formula & space group & system & functional & remark & result \\
\hline
BaCu2GaSe4 & I-42m & - & r²SCAN+D3(BJ)-ATM & - & density of states within about 0.4 eV of the Fermi energy 0.378 states/eV per atom \\
Ti-Zr-Co-Rh compound Ti$_4$Zr$_2$CoRh$_5$ & I4/mmm, No. 139 & - & HSE06 hybrid DFT & doubtful: it includes the strain energy of another functional's geometry & excess enthalpy over a mechanical mixture of P4/mmm Ti$_2$ZrCo$_3$ and P4/mmm Ti$_2$ZrRh$_3$ -83.30 meV per atom \\
hafnium iron platinum antimonide (Hf$_2$FePtSb$_2$) & I$\bar{4}$2d, No. 122 & - & vdW-DF-cx & doubtful & conduction-band effective mass 1.81 m_e \\
zinc nitride & Ia$\bar{3}$, No. 206 & selenium at the nitrogen position (site 1 of 2), 1 in 16 & r2SCAN meta-GGA & - & lattice parameter along the a axis 9.879 Å; doped-site bond distance d$_{avg}$, averaged over the 6 nearest neighbours 2.534 Å; ΔV/V (per-atom volumes) 5.105 % \\
CrRh4 & - & (110) film, about 13 Å thick ({210} on the underlying cubic axes), with Cu for the outermost Rh & DFT (PBEsol) & - & net magnetic moment μ 0.34 μB per atom \\
In$_3$AlAs$_2$Sb$_2$ & P1, No. 1 & neutral antimony vacancy (next to 1 Al and 3 In), 32-atom cell, from the pure elements & DFT (PBEsol) & - & energy of formation 2.21 eV \\
ScHfCoZn & P4mm & Zr substituting for Hf, 25% Zr & PBEsol+SOC & - & density of states within about 0.4 eV of the Fermi energy 0.782 states/eV per atom; maximum absolute m$_{orb}$ over all atomic sites 0.022 μB \\
Ba$_2$CaB$_2$S$_6$(1 0 0) surface & C2/m, No. 12 & 5.0 Å film & HSE06 hybrid DFT & - & computed direct band gap 3.414 eV \\